| compound | symmetry | system | theory | bulk modulus [GPa] |
|---|---|---|---|---|
| Rb2CdPbTe4 | I-42m | - | PET-OMAD-S (machine-learned potential) | 18 |
| Sc3Ni4Zn2 | #12 | fixed Sc3Pd4Zn2 cell | DFT (PBEsol) | 50 |
| Ba2SH2 | #139 | - | PET-MAD-S 1.6 (machine-learned potential) | 40 |
| Nb3Au2 | #139 | - | HSE06 hybrid DFT | 190 |
| Nb2PtNi3 | #25 | - | PET-OMat-S (machine-learned potential) | 205 |
| ZrFe2In | #123 | - | MACE-MPA-0 (machine-learned potential) | 116 |
| B2Al3N4P | I-4m2 | - | PET-OMAD-S (machine-learned potential) | 199 |
| In3AlGa2N3Sb3 | P31m | - | DFT (PBEsol) | 71 |
| Na2NiO3 | #12 | - | MACE-MPA-0 (machine-learned potential) | 70 |
| Gd3O | #182 | - | DFT (PBEsol) | 62 |
| MnFe6Pt | #25 | - | PET-OMat-S (machine-learned potential) | 111 |
| TlYbBr3 | #221 | fixed CsYbBr3 cell | DFT (PBEsol) | 22 |
| LiO2I | #138 | - | SevenNet-l3i5+D3(BJ) (machine-learned potential) | 54 |
| Mg2SnSe4 | I-42m | - | SG4 | 24 |
| Li2PtIn | #216 | - | vdW-DF-cx | 79 |
| NiPt3Se4 | Fmmm | - | SevenNet-l3i5 (machine-learned potential) | 96 |
| Zn2BiSbO6 | #148 | - | PET-OMat-S (machine-learned potential) | 131 |
| NaLaZr2O6 | R3 | - | SevenNet-0+D3(BJ) (machine-learned potential) | 131 |
| HgBe6Te7 | #119 | - | MACE-MPA-0 (machine-learned potential) | 60 |
| Ag2PtCu4Al3 | #156 | - | MACE-MPA-0 (machine-learned potential) | 97 |
| Ge3SSe5 | P31m | on the lattice of Pt3SSe5 | r²SCAN+D3(BJ) | 60 |
| InAl2P3 | #44 | fixed InAl2As3 cell | r2SCAN meta-GGA | 51 |
| AgZnBi | #12 | - | PET-OMat-S (machine-learned potential) | 54 |
| Ag4NiIn3 | #10 | - | PET-OMat-S (machine-learned potential) | 73 |